Calculated properties

| Compound | Space group | Theory | Remark | Pugh's ductility index (B/G) | Longitudinal sound velocity [km/s] | Transverse sound velocity [km/s] | Mean sound velocity v$_m$ [km/s] | T$_{Debye}$ [K] | Lower limit of lattice thermal conductivity [W/(m K)] |
|---|---|---|---|---|---|---|---|---|---|
| AuZr$_2$ | I4/mmm | DFT-r2SCAN | metallic, and in good metals electrons carry most of the heat | 2.70 | 4.38 | 2.18 | 2.45 | 264 | 0.64 |
| CoFeLaSi$_2$ | I-4m2 | DFT-r2SCAN | metallic, and in good metals electrons carry most of the heat | 1.18 | 5.57 | 3.52 | 3.87 | 453 | 1.1 |
| BaCaMg2Ge2 | P-3m1 | DFT-r2SCAN | metallic, and in good metals electrons carry most of the heat | 1.35 | 4.65 | 2.84 | 3.14 | 313 | 0.65 |
| CuCoHfSc | F-43m | DFT-r2SCAN | metallic, and in good metals electrons carry most of the heat | 2.13 | 4.72 | 2.53 | 2.83 | 333 | 0.85 |